First-principles data

- AuIn5Te8 [C2], (100) surface, ending in InTe2 over Te: r2SCAN+rVV10 half the trace of the surface stress tensor (tensile positive) 0.4 N/m
- cattierite (CoS2), (100) surface plane, S-terminated, with Co beneath: r2SCAN half the trace of the surface stress tensor (tensile positive) 3.2 N/m
- (0001) BaPdWO6 surface [No. 149], terminated by a half layer of Ba, with 3 O beneath: r2SCAN half the trace of the surface stress tensor (tensile positive) -0.5 N/m
- K3AsS4 [Pnma], (011) surface, ending in S over KS: r2SCAN+rVV10 half the trace of the surface stress tensor (tensile positive) -0.1 N/m
- NdFeO3 [Pnma], (001) surface, ending in 2 O over O: r2SCAN+U (remark: 4f levels left out) half the trace of the surface stress tensor (tensile positive) 1.8 N/m
- (10-10) AgIrSbO6 surface [No. 163], terminated by a half layer of Ag2O4, with IrSb beneath: r2SCAN half the trace of the surface stress tensor (tensile positive) -1.1 N/m
- (100) Fe3AlSi2 surface [No. 123], terminated by a half layer of Fe, with AlSi2 beneath: r2SCAN half the trace of the surface stress tensor (tensile positive) 1.1 N/m
- (021) AuAsO4 surface [No. 15], O-terminated, with a half layer of Au and As beneath: r2SCAN half the trace of the surface stress tensor (tensile positive) 0.1 N/m
- Yb2Cr2C3 [C2/m], (100) surface, ending in C over Cr: r2SCAN half the trace of the surface stress tensor (tensile positive) -0.9 N/m
- (01-13) 1T-SnSe2 surface, Se-terminated, with Sn beneath: r2SCAN+rVV10 half the trace of the surface stress tensor (tensile positive) 0.4 N/m
- (110) HgCdSe2 surface [No. 122], HgCdSe2-terminated, with HgCdSe2 beneath: r2SCAN+rVV10 half the trace of the surface stress tensor (tensile positive) 0.3 N/m
- ZrPt [Cmcm], (001) surface, ending in ZrPt over ZrPt: r2SCAN half the trace of the surface stress tensor (tensile positive) 1.8 N/m
- (102) HgBeSe2 surface [No. 122], Se-terminated, with Hg2Be2Se2 beneath: r2SCAN half the trace of the surface stress tensor (tensile positive) 0.2 N/m
- (001) Pt5ZnAs surface [No. 123], terminated by a half layer of As, with 2 Pt beneath: r2SCAN half the trace of the surface stress tensor (tensile positive) 2.0 N/m
- (310) Th2AlH4 surface [No. 140], H-terminated, with Th beneath: r2SCAN half the trace of the surface stress tensor (tensile positive) 1.3 N/m
- LaFe2Si2 [I4/mmm], (103) surface, ending in Fe over Si: r2SCAN half the trace of the surface stress tensor (tensile positive) -0.4 N/m